Computed values

PBEsol on HSE06 geometries run on m-HfO2, fluorine–scandium defect pair (FO–ScHf), charge -1, spin 1/2, on the O site with 3 Hf at a mean 2.08 Å, about C1 symmetry, nucleus: Hf with 6 O at 2.07 to 2.28 Å and 1 F at 2.19 Å, with the most spin (remark: hardly checked against measurements for such a metal; the orbital term is left out, and may be large; the isotropic part lacks core polarization) finished: ¹⁷⁷Hf isotropic hyperfine parameter a_iso = 3.51 MHz, ¹⁷⁷Hf anisotropic hyperfine parameter b (A∥ = a + 2b) = 6.24 MHz